Task: estimate the AM05 result for orthorhombic V2Rh3Pt intermetallic in No. 65 (shear strain of +1.5% between the [010] and [001] directions).
Answer: density of states within about 0.2 eV of the Fermi level 0.997 states/eV per atom